First-principles data

Compound & Symmetry & Method & Closest Sr–Ge contact distance [Å] & Closest Sr–Br contact distance [Å] \\
\hline
Sr₄GeBr₄ & C2/m & r2SCAN+rVV10 & 2.99 & 3.13 \\